r2SCAN+rVV10 gives a free-standing (010) film of 6 cation layers cut from polar orthorhombic (Pca21) Hf0.5Zr0.5O2 (polar axis c, Hf and Zr in alternate planes, with 2 × (O added as a peroxide) on each face per 27 Å² cell) (remark: not checked against measurements; the bare film is only metastable) a surface peroxide formation energy E$_f$ per extra O atom (bare slab reference, O$_2$ reservoir, negative if favorable) of 0.044 eV and a ΔIP vs. bare film (bulk VBM reference, mean of both surfaces) of 1.06 eV.
HSE06 on r2SCAN+rVV10 geometries predicts that a freestanding ZrO$_2$ membrane with (001) faces and 6 cation layers, derived from the polar oIII polymorph (Pca2_1) (polarization along c, 1 F⁻ adsorbed on the positive surface and 1 O replaced by F on the negative surface per 27 Å² cell) (remark: not checked against measurements; rough, as the bare film leaves this phase) has a reaction energy per pair of surface charges added to the bare film, consuming HF and releasing H$_2$O (negative = favorable) of -1.109 eV.
HSE06 on r2SCAN+rVV10 geometries predicts that a freestanding HfO$_2$ membrane with (101) faces and 8 cation layers, derived from the polar oIII polymorph (Pca2_1) (polar axis [001], adsorbates: Cl⁻ (positive face) and H⁺ (negative face), 1 each per 36 Å²) (remark: not checked against measurements; the bare film is only metastable) has a ΔE per surface charge pair added by HCl uptake, vs. the bare slab (negative if favorable) of -3.545 eV.